Crystal	Space group	Case	Functional	Remark	Result
4H-carborundum	-	B–Al complex (B_Si–Al_Si), 4H polytype, charge 0, Cs symmetry, local vibrational mode: the highest of 3, mostly of atoms other than the defect's B, in a phonon gap	DFT-r2SCAN	its lab check passed, but had no case like this; the structure may be metastable in r2SCAN	isotopic shift Δν in the harmonic approximation (¹⁰B relative to ¹¹B at the B atom of the defect) 3.1 cm⁻¹; Δν_harm (¹²C→¹³C, one C at 1.66 Å from defect B) -8.1 cm⁻¹
monoclinic hafnium(IV) oxide	-	Mg–C complex (Mg_Hf–C_O), charge 0, at a 3-fold site of O, C1 symmetry, local vibrational mode: the only one, mainly a stretch of O-C	DFT-r2SCAN	its lab check passed, but had no case like this	Δω_harm (¹²C→¹³C at defect C) -29.1 cm⁻¹; ¹⁶O → ¹⁸O isotope shift of the harmonic frequency for an O atom 1.33 Å from the defect C atom -26.6 cm⁻¹
elemental silicon (Si)	-	O–Li complex (O_i–Li_i), charge +1, Cs symmetry, local vibrational mode: the 3rd highest of 4, mainly a stretch of O-Li	DFT-r2SCAN	-	harmonic wavenumber shift Δν on substituting ¹⁸O for ¹⁶O at the defect's oxygen site -6.7 cm⁻¹
wurtzite GaN	P63mc	Al on Ga's site next to interstitial H, charge -1, Cs symmetry, local vibrational mode: the highest of 6	DFT-r2SCAN	-	Δω_harm (H→D at the defect) -435.1 cm⁻¹; H/D wavenumber ratio in the harmonic approximation on deuteration of the defect 1.388
α-quartz silicon(IV) oxide	P3_221	H–B complex (H_i–B_Si), charge 0, C1 symmetry, local vibrational mode: the highest of 7, mainly a stretch of O-H	DFT-r2SCAN	-	Δω_harm (H→D at the defect) -1011.5 cm⁻¹; H/D wavenumber ratio in the harmonic approximation on deuteration of the defect 1.374; ¹⁶O → ¹⁸O isotope shift of the harmonic frequency for an O atom 0.97 Å from the defect H atom -12.1 cm⁻¹